Calculated properties

VGe₂ [I4/mmm], +5.4% shear deformation between [001] and [110] | HSE12s+SOC | frequency of the lowest Γ-point optical mode (negative values denote imaginary frequencies) 165.4 cm⁻¹
Mg₂CdHgSe₄ [Pm], +1.5% biaxial strain parallel to (100) | PBEsol | frequency of the lowest Γ-point optical mode (negative values denote imaginary frequencies) 22.06 cm⁻¹
Mg₃Sc₂O₆ [R3m] | MACE-MPA-0+D3(BJ) (machine-learned potential) | frequency of the lowest Γ-point optical mode (negative values denote imaginary frequencies) 68.57 cm⁻¹
ordered In₀.₈Al₀.₂N [Imm2] | SevenNet-l3i5 (machine-learned potential) | frequency of the lowest Γ-point optical mode (negative values denote imaginary frequencies) 77.29 cm⁻¹